NiTcP (space group Pnma); r²SCAN; total magnetic moment per atom: 0.00 μB per atom
P2H6SSe (space group P21); r2SCAN+D4; total magnetic moment per atom: 0.00 μB per atom
PaTl3Te4 (space group I-43m); r2SCAN+rVV10; total magnetic moment per atom: 0.00 μB per atom
barium zinc fluoride (space group I4/mcm); PBE; total magnetic moment per atom: 0.00 μB per atom
Cr2BaTl2O8 (space group R-3m); r2SCAN+rVV10; total magnetic moment per atom: 0.00 μB per atom
BiPbSe2F (space group Pnma); r2SCAN+rVV10; total magnetic moment per atom: 0.00 μB per atom
Pd3Rb2Te4 (space group R-3m); r²SCAN; total magnetic moment per atom: 0.00 μB per atom
Mn2CoH5 (space group I4mm); r2SCAN+rVV10; total magnetic moment per atom: 0.00 μB per atom
Ni3Li4F12 (space group P-1); r2SCAN+U; total magnetic moment per atom: 0.00 μB per atom
WTaKN4 (space group I-4); r2SCAN+rVV10; total magnetic moment per atom: 0.00 μB per atom
BaZrS3 (space group Cmc21); r2SCAN+rVV10; total magnetic moment per atom: 0.00 μB per atom
Mn2CrBr2Cl4 (space group P21/c); r2SCAN+U+rVV10; total magnetic moment per atom: 0.00 μB per atom